First-principles data

Task: estimate the HSE06 on r²SCAN+rVV10 geometries result for the polar Pca2₁ phase of ZrO$_2$ with 3.12 cat.% Mg and compensating vacancies on 1.56% of O sites (+1% biaxial strain relative to the polar phase's (111) plane, lowest-energy orientation for this phase, one Zr$_{31}$MgO$_{63}$ SQS cell) (remark: not checked against measurements).
Answer: energy difference from the polar Pca2_1 film, E − E$_{film}$(Pca2_1) 0.0 meV per formula unit